GeHfO3 [Amm2, No. 38]
functional: HSE06@PBE
calculated direct gap Eg,dir: 4.246 eV

Ge2SbGaS5 [P3m1, No. 156]
functional: HSE06
calculated direct gap Eg,dir: 0.832 eV

potassium lutetium sulfide [R-3m, No. 166], +1.5% biaxial strain in the (10-10) plane
functional: HSE06@PBE
calculated direct gap Eg,dir: 4.299 eV

antimony trisulfide, ultrathin sheet, -1.5% biaxial strain in its plane
functional: optB88-vdW
calculated direct gap Eg,dir: 1.318 eV

ordered Sn0.5Ge0.5Se0.5Te0.5 [Pm, No. 6], at 1.5 GPa
functional: GW (G₀W₀@PBE)
calculated direct gap Eg,dir: 0.673 eV

ScSbSeSTe, ultrathin sheet
functional: PBE
calculated direct gap Eg,dir: 1.457 eV

ordered In0.5Ga0.5P0.5As0.5 [Pmm2, No. 25]
functional: PBE0
calculated direct gap Eg,dir: 1.539 eV

mercurous tungstate [C2/c, No. 15]
functional: PBE0@PBE
calculated direct gap Eg,dir: 3.474 eV